a mean-field microkinetic model on RPBE//rev-vdW-DF2 (worse than guessing on published processes) gives thermal ALD of Ni2Si on Ni-terminated δ-Ni2Si(100) (axes b < a < c) from NiCp2, then SiH3N(CH3)2 (doses: 10 Pa for 2 s then 100 Pa for 10 s, with 5 s purges) (remark: this model missed its lab check; the model has no sink for the precursor's carbon, so any that stays limits growth; saturation is unsure, as dense layers rebuild the surface; no growth of Ni2Si; that may be false, as this functional puts deposition too far uphill) a net Ni deposition per ALD cycle at 100 °C of 0.00 atoms/nm², a net Si deposition per ALD cycle at 100 °C of 0.00 atoms/nm², a net Ni deposition per ALD cycle at 200 °C of 0.00 atoms/nm², a net Si deposition per ALD cycle at 200 °C of 0.00 atoms/nm², a net Ni deposition per ALD cycle at 300 °C of 0.00 atoms/nm² and a net Si deposition per ALD cycle at 300 °C of 0.00 atoms/nm².